DFT results

MgAsSe2Br in C2/m was studied in PBEsol, where its calculated lowest direct bandgap equals 1.280 eV.

Within MGGAC, Sc7YSr4O16 in Pm (under 4 GPa) is found to have a calculated lowest direct bandgap of 4.314 eV.

CaWO4 in I41/a (-0.75% biaxial strain in the (001) plane) was studied in v2-sregTM, where its calculated lowest direct bandgap equals 4.322 eV.

ordered MgSe0.5Te0.5 in P3m1 ((0001) plane strained biaxially by -0.5%) was studied in HSE06, where its calculated lowest direct bandgap equals 2.613 eV.

GaB2As3 in Imm2 was studied in r²SCANh, where its calculated lowest direct bandgap equals 1.602 eV.

Within r²SCAN+D3(BJ), As2S3 in Pnma (same cell size and shape as Sb2S3) is found to have a calculated lowest direct bandgap of 0.842 eV. Experiment gives unstrained As2S3 (phase not stated) a smallest direct gap of 2.9 eV (single crystal, 10 K, strong direct-transition edge, optical absorption).

Within HSE03, K2SF4Cl2 in I4/m is found to have a calculated lowest direct bandgap of 2.781 eV.

RuPSe in P2_1/c (under 9 GPa) was studied in HSE06, where its calculated lowest direct bandgap equals 1.667 eV.

Within GW (G0W0@r²SCAN), MgZn2S3 in P31m is found to have a calculated lowest direct bandgap of 4.050 eV.

ZrHfLa2O7 in Cm (under 5 GPa) was studied in PBEsol, where its calculated lowest direct bandgap equals 3.070 eV.

ordered Cs0.5K0.5InO in Cm (strained +3.6% in shear between [001] and [010]) was studied in HSE06, where its calculated lowest direct bandgap equals 1.932 eV, its E(ε) − E(0) equals 1.710 meV atom⁻¹ and its stress in shear equals 0.559 GPa.

Within DD-RSH-CAM, ordered Sc0.5Ga0.5N in R-3m (+1% strain applied along the [0001] axis) is found to have a calculated lowest direct bandgap of 4.132 eV.

AgSr2P in R-3m was studied in WC, where its calculated lowest direct bandgap equals 0.738 eV.

Within HSE06, Ga3P2As in I-4m2 ((001) plane strained biaxially by -2%) is found to have a calculated lowest direct bandgap of 2.315 eV, an E(ε) − E(0) of 8.147 meV atom⁻¹ and a mean in-plane stress (negative in compression) of -3.154 GPa.

Within r²SCAN0, zinc-blende GaSb in F-43m is found to have a calculated lowest direct bandgap of 1.825 eV. Experimentally, it has a band gap of 0.73 eV (zinc blende, 300 K, direct).

Within GW (G0W0@r²SCAN), B7NAs6 in R3 is found to have a calculated lowest direct bandgap of 3.272 eV.